DFT results

- Np3PbCs3S8 in R-3m: r2SCAN+rVV10 5p orbital population per Cs atom (occupied states) 6.0, occupied Cs 5p band centre relative to EF -9.29 eV, 6s orbital population per Pb atom (occupied states) 1.9, occupied Pb 6s band centre relative to EF -6.90 eV, 6p orbital population per Pb atom (occupied states) 1.6, 6d orbital population per Np atom (occupied states) 2.1